First-principles data

formula	case	functional	remark	result
amorphous HfO2 with 6.7 OH per nm²	reaction O-H* + ZnEt2 → O-ZnEt* + C2H6 (ZnEt2 = diethylzinc) at a full inhibitor layer of aniline (bound by aniline + OH* → C6H6N* + H2O; 4.2 per nm²), less one molecule per cell,, 1.19 nm² cell	optB88-vdW//r²SCAN+rVV10	not checked against measurements; one patch of a glass that a learned potential made	ETS relative to the separated reactants -0.13 eV; Ea from the adsorbed state 0.69 eV; increase in TS energy caused by the inhibitor, relative to the uninhibited surface, each at its best site 0.18 eV; energy change of reaction from isolated reactants to adsorbed products -1.72 eV; overall reaction energy, separated reactants to separated products -1.63 eV
hydroxylated (0001) face of hexagonal wurtzite ZnO with OH in bridging positions at 5.6 groups per nm²	bis(ethylcyclopentadienyl)ruthenium adsorbed on a full inhibitor layer of (dimethylamino)trimethylsilane (bound by SiMe3(NMe2) + H* → SiC3H9* + C2H7N; 2.8 per nm²), 1.44 nm² cell	rev-vdW-DF2//r²SCAN+rVV10	not checked against measurements; the polar slab has an unscreened field	molecular ΔE_ads (negative for binding) -0.46 eV
hydroxylated (0001) face of hexagonal La2O3 at an areal OH density of 10.0 nm⁻²	reaction O-H* + HfCl4 → O-HfCl3* + HCl at a full inhibitor layer of aniline (bound by aniline + OH* → C6H6N* + H2O; 3.3 per nm²), less one molecule per cell,, 1.20 nm² cell, gas at 10 Pa	transition-state theory on r²SCAN+rVV10	not checked against measurements; from a constrained structure, not a true saddle; the slab has a lower form; the surface has many forms, and lower ones may exist; the true top may be higher; with estimated vibrations	Arrhenius activation energy referenced to the adsorbed state at 250 °C 0.59 eV; log10 of the frequency factor for reaction of the adsorbed molecule in s⁻¹ at 250 °C 15.0; common logarithm of the forward reaction rate coefficient (per second, from the adsorbed state) at 250 °C 9.3; log10 of the reaction probability at 250 °C 0.0
pristine NiAl(110)	reaction Hf(OtBu)4 → Hf(OtBu)3* + OtBu* (Hf(OtBu)4 = tetrakis(tert-butoxo)hafnium), 0.92 nm² cell	r²SCAN+rVV10	crowded by its periodic images; the saddle may be that of another motion	Hf–O separation at the saddle point for the bond that breaks 3.71 Å; minimum possible magnitude of the transition state's imaginary frequency 71 cm^-1
a-WO3 surface (4.1 OH nm⁻²) representing the native oxide of tungsten	reaction O-[C5H13O2Si]* + HfCl4 → O-HfCl3* + [C5H13O2Si]Cl at a full inhibitor layer of trimethoxy(propyl)silane (bound by Si(nPr)(OMe)3 + H* → SiC5H13O2* + CH4O; 2.0 per nm²), less one molecule per cell,, 1.46 nm² cell	r²SCAN+rVV10	not checked against measurements; a higher saddle may lie on the way; an unconfirmed saddle; one patch of a glass that a learned potential made	ETS relative to the separated reactants 0.91 eV; Ea from the adsorbed state 2.51 eV
bare Ge(100) slab with buckled Ge–Ge dimers in p(2×2) periodicity	reaction PH2(tBu) → PH2* + tBu* (PH2(tBu) = (tert-butyl)phosphine), 1.28 nm² cell, gas at 10 Pa	transition-state theory on optB88-vdW//r²SCAN+rVV10	r2SCAN+rVV10 missed its lab check on sticking probabilities; a higher saddle may lie on the way; a lower path may exist; a structure isn't fully relaxed; an approximate top, which may be no true saddle; with estimated vibrations	common logarithm of the forward reaction rate coefficient (per second, from the adsorbed state) at 250 °C -4.9
bare TiN(100)	dicobalt hexacarbonyl tert-butylacetylene adsorbed on a full inhibitor layer of butanethiol (bound by BuSH → C4H9S* + ½ H2; 5.6 per nm²), less one molecule per cell,, 1.78 nm² cell	rev-vdW-DF2//r²SCAN+rVV10	not checked against measurements; its electronic state is in doubt; the reference layer relaxed to a lower form	molecular ΔE_ads (negative for binding) -0.48 eV
pristine Cu(111)	reaction RuO4 → RuO3* + O* at a full inhibitor layer of octylphosphonic acid (bound by OctPO3H2 → PC8H18O3* + ½ H2; 5.4 per nm²), 1.48 nm² cell, gas at 10 Pa	transition-state theory on r²SCAN+rVV10	not checked against measurements; a higher saddle may lie on the way; the inhibitors move aside, over an unknown barrier; the product can fall back, so it assumes a further step that takes 1 s; with estimated vibrations	log₁₀ of the net reaction rate per surface site (s⁻¹) at 150 °C, side reactions ignored -10.9; log₁₀ of the net reaction rate per surface site (s⁻¹) at 250 °C, side reactions ignored -11.2; log₁₀ of the net reaction rate per surface site (s⁻¹) at 350 °C, side reactions ignored -11.3
Si0.5Ge0.5(100), with OH on each dimer's Si and H on its Ge, on alternate sides of the row	reaction MoO2Cl2 → MoOCl2(H)* + O* (in which the surface's Si-Ge bond parts, with what it took from the surface in brackets, with further changes of bonds), 1.22 nm² cell, gas at 10 Pa	transition-state theory on optB88-vdW//r²SCAN+rVV10	r2SCAN+rVV10 missed its lab check on sticking probabilities; a lower, reacted state exists; one random arrangement of the alloy; other bonds change too; the product can fall back, so it assumes a further step that takes 1 s; with estimated vibrations	log₁₀ of the net reaction rate per surface site (s⁻¹) at 150 °C, side reactions ignored -1.0; log₁₀ of the net reaction rate per surface site (s⁻¹) at 250 °C, side reactions ignored -1.1; log₁₀ of the net reaction rate per surface site (s⁻¹) at 350 °C, side reactions ignored -2.0; log₁₀ of the net reaction rate per surface site (s⁻¹) at 450 °C, side reactions ignored -3.7
pristine Co(0001)	reaction CoCp2 → Co(C5H5)* + C5H5* (CoCp2 = bis(cyclopentadienyl)cobalt) at a full inhibitor layer of butanethiol (bound by BuSH → C4H9S* + ½ H2; 6.1 per nm²), less one molecule per cell,, 1.47 nm² cell, gas at 10 Pa	transition-state theory on r²SCAN+rVV10	not checked against measurements; a surface atom is drawn up, over an unknown barrier; from a constrained structure, not a true saddle; the inhibitors move aside, over an unknown barrier; with estimated vibrations	log10 of the frequency factor for reaction of the adsorbed molecule in s⁻¹ at 250 °C 11.2; common logarithm of the forward reaction rate coefficient (per second, from the adsorbed state) at 250 °C -27.4
4H-SiC(0001):H (one Si–H bond per topmost Si)	bis(ethylbenzene)molybdenum adsorbed, 0.98 nm² cell	transition-state theory on rev-vdW-DF2//r²SCAN+rVV10	not checked against measurements; a structure isn't fully relaxed; crowded by its periodic images; on the hexagonally stacked one of this polytype's two terraces	activation energy for molecular desorption from the Arrhenius equation at 250 °C 0.63 eV; log10(k_des/s⁻¹) for molecular desorption at 150 °C 10.1; log10(k_des/s⁻¹) for molecular desorption at 250 °C 11.6; log10(k_des/s⁻¹) for molecular desorption at 350 °C 12.5
amorphous Al2O3 film surface with an areal OH density of 7.2/nm²	MoO2Cl2 adsorbed on a full inhibitor layer of trimethoxy(phenyl)silane (bound by SiPh(OMe)3 + H* → SiC8H11O2* + CH4O; 1.8 per nm²), less one molecule per cell,, 1.11 nm² cell	optB88-vdW//r²SCAN+rVV10	not checked against measurements; includes a rearrangement of the surface; one patch of a glass that a learned potential made; the slab has a lower form	molecular ΔE_ads (negative for binding) -1.37 eV
amorphous SiO2 with 4.1 OH per nm²	H2 adsorbed on a full inhibitor layer of CF3COOH (bound by CF3COOH + OH* → C2O2F3* + H2O; 3.4 per nm²), 1.45 nm² cell	HSE06-D3(BJ)//r²SCAN+rVV10	r2SCAN+rVV10 missed its lab check on layers' densities and losses; one patch of a glass that a learned potential made; the slab has a lower form	molecular ΔE_ads (negative for binding) -0.11 eV
2×1 reconstruction of Si(100) with one NH2 and one H coadsorbed on each dimer and NH2 at the same end of every dimer in a row	bis(ethylcyclopentadienyl)ruthenium adsorbed on a full inhibitor layer of butanethiol (bound by BuSH + NH2* → C4H9S* + NH3; 3.4 per nm²), 1.18 nm² cell	r²SCAN+rVV10	not checked against measurements	molecular ΔE_ads (negative for binding) -0.69 eV
pristine W(110)	bis(acetylacetonato)dioxomolybdenum adsorbed on a full inhibitor layer of acetylacetone (enol) (bound by Hacac → C5H7O2* + ½ H2; 2.7 per nm²), 1.48 nm² cell	transition-state theory on optB88-vdW//r²SCAN+rVV10	not checked against measurements; with estimated vibrations	activation energy for molecular desorption from the Arrhenius equation at 250 °C 0.95 eV; log10(k_des/s⁻¹) for molecular desorption at 150 °C 7.2; log10(k_des/s⁻¹) for molecular desorption at 250 °C 9.4; log10(k_des/s⁻¹) for molecular desorption at 350 °C 10.8
pristine TiC(100)	reaction [C4H9S]* + Ru(EtCp)2 → EtCp* + [C4H9S]Ru(EtCp) (Ru(EtCp)2 = bis(ethylcyclopentadienyl)ruthenium) at a full inhibitor layer of butanethiol (bound by BuSH → C4H9S* + H*; 2.5 per nm²), less one molecule per cell,, 1.21 nm² cell	r²SCAN+rVV10	not checked against measurements	overall reaction energy, separated reactants to separated products 2.18 eV
pristine Ru(0001)	reaction C8H18O3P* + H2O → OctPO3H2 + OH* at a full inhibitor layer of octylphosphonic acid (bound by OctPO3H2 → PC8H18O3* + ½ H2; 5.7 per nm²), 1.57 nm² cell, gas at 10 Pa	transition-state theory on r²SCAN+rVV10	this method missed its lab check on layers' densities and losses; a higher saddle may lie on the way; includes a rearrangement of the surface; other bonds change too	Arrhenius activation energy referenced to the adsorbed state at 250 °C 3.37 eV; log10 of the frequency factor for reaction of the adsorbed molecule in s⁻¹ at 250 °C 12.6; common logarithm of the forward reaction rate coefficient (per second, from the adsorbed state) at 250 °C -19.9
bare Ru(0001) versus β-Si3N4(0001) with 6.0 Si-H and 6.0 NH per nm²	initial uptake of bis(cyclopentadienyl)ruthenium with no inhibitor, precursor at 10 Pa	transition-state theory on rev-vdW-DF2//r²SCAN+rVV10 (no better than guessing on published processes)	this method missed its lab check on sticking probabilities; first steps on ideal surfaces, not a film's selectivity; this approach missed its lab check on selectivity; uptake on H-terminated Si3N4 may be too low; uptake on Ru(0001) may be too high	uptake rate ratio, Ru(0001) versus H-terminated Si3N4 (log10), at 150 °C 27.8; uptake rate ratio, Ru(0001) versus H-terminated Si3N4 (log10), at 250 °C 23.3; uptake rate ratio, Ru(0001) versus H-terminated Si3N4 (log10), at 350 °C 20.2
pristine Mo(110)	reaction Si(NCO)4 → Si(NCO)3* + NCO* at a full inhibitor layer of aniline (bound by aniline → C6H6N* + ½ H2; 2.6 per nm²), less one molecule per cell,, 1.54 nm² cell	r²SCAN+rVV10	-	Bader charge of the reacting Si atom at the transition state 2.21 e; Bader charge of the reacting N atom at the transition state -1.46 e
amorphous MoO3 with an OH density of 4.1 nm⁻², as a model of native Mo oxide	reaction RuCp2 → C10H9Ru* + H* (by C-H scission, and then H2O leaves to the gas, taking the surface's OH with it; RuCp2 = bis(cyclopentadienyl)ruthenium), 1.46 nm² cell, gas at 10 Pa	transition-state theory on rev-vdW-DF2//r²SCAN+rVV10	this method missed its lab check on sticking probabilities; a lower path may exist; a spin crossing wasn't calculated; a structure isn't fully relaxed; an electron probably moves on adsorption; from a constrained structure, not a true saddle; its electronic state is in doubt; one patch of a glass that a learned potential made; the adsorbed molecule is an ion; the path was followed in a higher electronic state; with estimated vibrations	Arrhenius activation energy referenced to the adsorbed state at 250 °C 1.45 eV; common logarithm of the forward reaction rate coefficient (per second, from the adsorbed state) at 250 °C -1.8
amorphous TiO2 with 4.1 OH per nm², carrying the product of O-H* + MoO2Br2 → O-MoO2Br* + HBr	reaction MoO2Br* + H2 → MoHO2* + HBr, 1.46 nm² cell, gas at 10 Pa	transition-state theory on optB88-vdW//r²SCAN+rVV10	not checked against measurements; one patch of a glass that a learned potential made; the precursor's own reaction is doubtful	log₁₀ of the net reaction rate per surface site (s⁻¹) at 150 °C, side reactions ignored -11.6; log₁₀ of the net reaction rate per surface site (s⁻¹) at 250 °C, side reactions ignored -9.0; log₁₀ of the net reaction rate per surface site (s⁻¹) at 350 °C, side reactions ignored -7.2; log₁₀ of the net reaction rate per surface site (s⁻¹) at 450 °C, side reactions ignored -5.9
disordered RuO2 layer on Ru(0001), with 3.8 OH per nm² (a model of ruthenium's native oxide)	reaction HfCl4 → HfCl3* + Cl* at a full inhibitor layer of pyridine (bound by pyridine → pyridine*; 1.9 per nm²), 1.57 nm² cell	rev-vdW-DF2//r²SCAN+rVV10	not checked against measurements; its electronic state is in doubt; one patch of a glass that a learned potential made; the reference layer relaxed to a lower form	energy change of reaction from isolated reactants to adsorbed products -2.53 eV
O-MoOF3* product of O-H* + MoOF4 → O-MoOF3* + HF on hydroxylated monoclinic ZrO2(-111) with 4.5 bridging OH/nm²	reaction MoOF3* + H2 → MoHOF2* + HF, 1.33 nm² cell	r²SCAN+rVV10	not checked against measurements	energy change of reaction from isolated reactants to adsorbed products 1.05 eV; overall reaction energy, separated reactants to separated products 1.54 eV; energy required to desorb the gaseous product 0.48 eV